Task: estimate the r2SCAN+rVV10 result for a neutral Sb atom on N's site in GaN(000-1):H (fractional H surface coverage 0.75, slab supercell with 1.05 nm² surface area per side) (remark: includes a rearrangement of the surface).
Answer: mean length of the Sb atom's bonds to the host (in the top atomic layer (a covered site)) 2.73 Å, mean length of the Sb atom's bonds to the host (in the top atomic layer (a threefold site)) 2.59 Å, mean length of the Sb atom's bonds to the host (in the third atomic layer) 2.42 Å and mean length of the Sb atom's bonds to the host (in the fifth atomic layer) 2.40 Å